Calculated properties

According to DFT (r2SCAN), a neutral native oxygen interstitial in indium tantalate [Pnc2, No. 30] (24-atom cell) has a calculated largest spacing between adjacent energy levels near the Fermi level of 3.710 eV and a calculated highest occupied to lowest unoccupied eigenvalue gap of 3.710 eV. At the DFT (r2SCAN) level, the (11-20) face of GaAlAs2 [P-3m1, No. 164] (11.2 Å film) shows a mean NN distance of 2.586 Å, a film thickness measured between the outermost atomic centers of 11.76 Å and a smallest interatomic separation of 2.578 Å. At the r2SCAN+rVV10 level, a neutral gallium-site vacancy (site 3 of 3) in Sr2Zn3Ga4Si [P-4m2, No. 115] (30-atom cell, from the pure elements) shows an E_form of 1.19 eV. At the optPBE-vdW level, Mg6Ir4ZnCdSi4 [Cm] shows a DOS within ~0.4 eV of E_F of 0.226 states/eV per atom. According to DFT-PBEsol, tellurium on the germanium site (site 2 of 2) in germanium disulfide [Fdd2, No. 43] (1 in 12) has a substitution energy E_sub of 2.01 eV. According to HISS, the (100) face of Li2MnTeO6 [C2, No. 5] (7.1 Å film) has a highest spin magnetic moment among all atomic sites of 2.756 Bohr magnetons. According to hybrid DFT (HSE06), a two-dimensional (2D) nanosheet of Ag2WSe4 has a calculated largest spacing between adjacent energy levels near the Fermi level of 1.944 eV and a calculated highest occupied to lowest unoccupied eigenvalue gap of 1.944 eV. According to DFT (r2SCAN), titanium on the vanadium site in sulvanite-type copper vanadium telluride (1 in 4) has a substitution energy E_sub of -0.82 eV.